Simulation summary

revPBE+D3(BJ) predicts that a Sb(Se) center (4-fold site) in K₄SrSe₂F₂ (P4/mmm, No. 123) (dopant: Sb, 12.5%) has a net spin magnetisation per cell of 1 μB and a maximum site-projected spin moment of 0.497 μB. DFT (PBE) predicts that a Br(S) center (site 2 of 2) in alpha-NaS (dopant: Br, 5.56%) (remark: doubtful) has a net spin magnetisation per cell of 0.105 μB and a maximum site-projected spin moment of 0.011 μB. DFT (PBE) predicts that a V(In)⁰ center in CuPt-ordered In₀.₅Al₀.₅P (R3m, No. 160) (28-atom simulation cell) (remark: doubtful: the moment doesn't fit the electron count, so bands are partly filled on this k-mesh) has a net spin magnetisation per cell of 1.193 μB and a maximum site-projected spin moment of 0.286 μB. MS2 gives a V(P)⁰ center (site 3 of 5) in Ga₆P₅As (P3m1, No. 156) (36-atom simulation cell) (remark: doubtful) a net spin magnetisation per cell of 0.500 μB and a maximum site-projected spin moment of 0.046 μB. DFT (PBE) gives a Cd(Ga) center in In₂ScGaO₆ (indium scandium gallium oxide) (R3, No. 146) (substitution level 1/4) a net spin magnetisation per cell of 1 μB and a maximum site-projected spin moment of 0.100 μB. DFT (r2SCAN) predicts that a Ta(Ga)⁰ center in Sr₃Ga₃Si₂TaO₁₄ (P321, No. 150) (46-atom simulation cell) (remark: doubtful: the moment doesn't fit the electron count, so bands are partly filled on this k-mesh) has a net spin magnetisation per cell of 1 μB and a maximum site-projected spin moment of 0.320 μB. DFT (PBEsol) predicts that a P(S) center in ordered CdS₀.₅Se₀.₅ (P3m1, No. 156) (substitution level 1/9) (remark: doubtful) has a net spin magnetisation per cell of 0.001 μB and a maximum site-projected spin moment of 0.000 μB. WC gives a neutral Ge vacancy in zinc-blende SiGe (F-43m) (32-atom cell) (remark: doubtful: the moment doesn't fit the electron count, so bands are partly filled on this k-mesh) a net spin magnetisation per cell of 0.649 μB and a maximum site-projected spin moment of 0.094 μB. rSCAN gives a Liᵢ⁰ center in PbBi₂TiO₆ (lead bismuth titanium oxide) (R3, No. 146) (30-atom simulation cell) a net spin magnetisation per cell of 1 μB and a maximum site-projected spin moment of 0.179 μB. DFT-LDA predicts that a Te(I) center in RbNaHI (P4mm, No. 99) (dopant: Te, 12.5%) has a net spin magnetisation per cell of 1 μB and a maximum site-projected spin moment of 0.546 μB. PBE+D3 predicts that Ge substituting for In in InOBr (Pmmn) (1 in 8) (remark: doubtful: the moment doesn't fit the electron count, so bands are partly filled on this k-mesh) has a net spin magnetisation per cell of 0.777 μB and a maximum site-projected spin moment of 0.220 μB. DFT (PBE) gives a B(Si) center (4-fold site) in ordered SnGe₀.₅Si₁.₅N₄ (Imm2, No. 44) (substitution level 1/6) (remark: doubtful: the moment doesn't fit the electron count, so bands are partly filled on this k-mesh) a net spin magnetisation per cell of 0.874 μB and a maximum site-projected spin moment of 0.251 μB. DFT (r2SCAN) predicts that a neutral H interstitial in Si3CO8 (C2) (24-atom cell) has a net spin magnetisation per cell of 1 μB and a maximum site-projected spin moment of 0.435 μB. DFT-LDA gives a V(Cl)⁰ center (6-fold site) in MgAg₆Cl₈ (magnesium silver chloride) (Fm3̄m, No. 225) (30-atom simulation cell) (remark: doubtful) a net spin magnetisation per cell of 0.204 μB and a maximum site-projected spin moment of 0.032 μB. DFT (PBE) gives a Zr(Ta) center in LuTaO₄ (lutetium tantalum oxide) (P2/c, No. 13) (substitution level 1/4) a net spin magnetisation per cell of 0.996 μB and a maximum site-projected spin moment of 0.124 μB. DFT (PBE) gives a Cl(S) center (6-fold site) in CsSbS₂ (P2₁/c, No. 14) (dopant: Cl, 12.5%) a net spin magnetisation per cell of 1 μB and a maximum site-projected spin moment of 0.266 μB.